Calculated properties

monoclinic Al4Nb3Ti in Pm, No. 6 by AM05 (remark: doubtful: it includes the strain energy of another functional's geometry) => mixing energy relative to TiAl and NbAl in the Pnma structure -1.277 meV atom⁻¹